DFT results

| formula | symmetry | case | method | remark | result |
|---|---|---|---|---|---|
| KMoOsO$_6$ | P312 | on the lattice of KCrOsO6 | r2SCAN meta-GGA | doubtful: two programs disagree under PBEsol | total magnetic moment per atom 0.33 Bohr magnetons per atom |
| NiCo$_6$Ag | P4/mmm | at 6 GPa | r2SCAN meta-GGA | - | ΔV/V -3.153 % |
| ordered Mg$_{0.8}$Zn$_{0.2}$Se$_{0.2}$Te$_{0.8}$ | I$\bar{4}$m2 | on the lattice of Cd4ZnSeTe4 | r2SCANh | - | theoretical direct gap E$_g$,dir 2.846 eV |
| MnB$_2$GeO$_6$ | R$\bar{3}$ | spins alternating (10-11) planes | DFT (PBEsol) | - | atomic volume 9.1 Å3/atom |
| Y$_2$NiPtGa$_4$Al$_8$ | I4/mmm | - | DFT (PBEsol) | - | theoretical energy band gap 0.00 eV |
| C$_5$H$_5$BrClN | Pca2$_1$ | - | r2SCAN+D3(BJ) | - | theoretical energy band gap 3.15 eV |
| Cu3AsSe4 | Pm | - | PET-OMat-S (machine-learned potential) | - | atomic volume 22.3 Å3/atom |
| Ti3Mo4 | I4/mmm | -0.8% biaxial strain in the (001) plane | HSE06 hybrid DFT | - | atomic volume 15.7 Å3/atom |
| C$_{18}$H$_{10}$Cl$_2$O$_2$S$_2$ | P2$_1$/c | - | r2SCAN+D4 | - | electron band mass 1.65 m_0 |
| ordered Sn$_{0.2}$Ge$_{0.8}$S$_{0.6}$Te$_{0.4}$ | R3m | +2.4% biaxial strain in the (0001) plane | r2SCAN meta-GGA | doubtful | m$_h$* (harmonic average over directions) 0.177 m_0 |
| SrRuTeO$_6$ | P312 | - | N12 | - | C$_{44}$ 41.02 GPa; largest atomic spin magnetic moment 1.413 μ_B; Voigt-Reuss-Hill Poisson ratio ν$_{VRH}$ 0.303; speed of sound (longitudinal, polycrystalline) 5.495 km/s; shear sound speed (polycrystalline) 2.920 km/s; Debye characteristic temperature from elastic data 403.0 K |
| BaAgPO$_4$ | I$\bar{4}$ | - | HSE06 hybrid DFT | - | unit cell dimension a 5.790 Å; lattice parameter c 8.010 Å; mass per unit volume 4.208 g/cm^3; mean NN distance 1.806 Å |
| Hf4ZrS6Se4 | P3m1 | at 1 GPa | r2SCAN meta-GGA | - | theoretical energy band gap 0.81 eV |
| CsTlCl$_3$ (cesium thallium trichloride) | Pm$\bar{3}$m | - | r2SCAN meta-GGA | - | unit cell dimension a 5.510 Å; mass per unit volume 4.403 g/cm^3; mean NN distance 2.983 Å |
| YPdAl$_5$ | P4/mmm | +0.5% uniaxial strain along [100] | HSE06 hybrid DFT | - | mean density of states in a window of roughly ±0.2 eV centred on E$_F$ 0.270 states/eV per atom; strain energy E$_s$ 0.303 meV per atom; uniaxial tensile stress (negative in compression) 0.954 GPa |
| CaRhCoP$_2$ | I$\bar{4}$m2 | -0.75% biaxial strain in the (100) plane | BLYP | - | mean density of states in a window of roughly ±0.2 eV centred on E$_F$ 0.636 states/eV per atom; spin polarization around the Fermi energy 9.92 %; largest atomic spin magnetic moment 0.402 μ_B |